Calculated properties

## NdMg$_2$Ag [No. 225]
r²SCAN results
second-order elastic constant C$_{11}$: 73.6 GPa
second-order elastic constant C$_{12}$: 37.7 GPa
second-order elastic constant C$_{44}$: 22.3 GPa

## Sn3Bi8 [P-1]
r2SCAN+rVV10 results
resistivity × MFP, worst axis: 16.5 ×10⁻¹⁶ Ω m²